Calculated properties

Task: estimate the PET-OMat-S (machine-learned potential) result for Cd2Ge2AsP3 [C2] (uniaxial [100] strain of +2%, laterally clamped).
Answer: energy relative to the unstrained structure 2.862 meV atom⁻¹ and applied uniaxial stress (σ > 0 for tension) 1.888 GPa

Q: What does PBEsol give for InGaAl2Sb4 [I-4]?
A: The lowest optical phonon frequency at Γ (imaginary shown as negative) is 49.34 cm^-1.

Q: What does PET-OMat-S (machine-learned potential) give for NiSiGe [Pmn21]?
A: The K0 is 117 GPa.

Task: estimate the HSE06 result for La2AuZn3 [Pmm2].
Answer: V/N 23 Å³ per atom